NaPdF3 in P-1
functional: HSE06
calculated direct band gap: 2.72 eV

Hf2ZrGeO8 in I-42m
functional: HSE06
calculated direct band gap: 6.08 eV

Ba3OTe2 in Pnma
functional: HSE06
calculated direct band gap: 2.48 eV

Mg2Nb2O7 in C2/m
functional: HSE06
calculated direct band gap: 5.13 eV